Ruddlesden-Popper Sr4Ti3O10, (001) film at +2% biaxial strain, space group Aea2, the ideal Ruddlesden-Popper cell's axes a ≤ b, single domain at 0 K and fixed strain by r2SCAN+rVV10 with PBEsol's Born charges and ε∞ (remark: this method missed its lab check; the cell is polar, so this may be a frozen ferroelectric's response) -> permittivity between fields of ±1 MV/cm (normal to the film) 29.2, polarization induced by 1 MV/cm (normal to the film) 2.50 μC/cm², energy density stored at 1 MV/cm (normal to the film) 1.25 J/cm³